Computed values

## F6WZn(01-12) surface [R-3, #148], outermost layer half a plane of F, subsurface 2 F and ZnW, from the bulk band edges
DFT-HSE06 results
electron affinity: 4.88 eV

## Fr3Lu(PO4)2 [P-3m1], N on O's site, site 6i at 0.19 0.81 0.64
r2SCAN with HSE06 band edges results
(0/+1) charge transition level above the VBM: 1.51 eV
(0/+1) charge transition level below the CBM: 4.58 eV
(-1/0) charge transition level above the VBM: 2.77 eV
(-1/0) charge transition level below the CBM: 3.31 eV

## ordered CdSnSb0.5P1.5 [C2, #5], O-on-P substitution, site 2b at 0 0.77 0.5
DFT-HSE06 results
(-1/+1) charge transition level above the VBM: 0.54 eV
(-1/+1) charge transition level below the CBM: 0.27 eV

## β-Si3N4 [P63/m], Ga on Si's site
r2SCAN with HSE06 band edges results
remark: further charges may be stable
number of unpaired electrons in the 0 charge state: 1
number of unpaired electrons in the -1 charge state: 0.00

## C18H10CuN4O4(01-1) surface [P-1, #2], outermost layer H (out of CuCONH), subsurface CH, CH (out of C2H), C (out of C2H), N, C, CuCON (out of CuCONH) and C
r2SCAN+rVV10 results
surface energy γ: 0.25 J/m^2

## Ge2W [Pnma, #62], isolated Hf solute atom
DFT-r2SCAN results
remark: it replaces W
dissolution energy at saturation: 0.69 eV
solute misfit volume: 6.8 Å³ per solute atom

## delafossite CuLaO2 [R-3m, #166], native Cu interstitial
r2SCAN with HSE06 band edges results
remark: further charges may be stable
number of unpaired electrons in the +1 charge state: 0.00
number of unpaired electrons in the 0 charge state: 1
number of unpaired electrons in the -1 charge state: 0.00

## As4CdGa4S [R3m, #160], Cd vacancy defect, in the growth that favours it most
r2SCAN with HSE06 band edges results
remark: further charges may be stable
formation energy in the -1 charge state with the Fermi level at the valence band maximum: 1.82 eV
formation energy in the -2 charge state with the Fermi level at the valence band maximum: 2.31 eV

## NiP2W(10-10) surface [P6_3/mmc, #194], outermost layer P, subsurface WNi
DFT-r2SCAN results
surface energy γ: 1.86 J/m^2

## ordered W0.5Mo0.5(110) surface [Fd-3m, #227], outermost layer WMo, subsurface WMo
DFT-r2SCAN results
surface energy γ: 3.28 J/m^2

## Cd3O5Si [P4/nmm, #129]
r2SCAN with HSE06 band edges results
n-type Fermi-level limit below the conduction band edge: -1.02 eV

## Ca2AuGa7 [P4mm], (112) surface, ending in 2 Ga over Ca2Ga4 and, on the other side, ending in AuGa over Ca2Ga4
DFT-r2SCAN results
mean specific surface energy: 0.77 J/m^2
average tensile surface stress (τ11 + τ22)/2: 1.7 N/m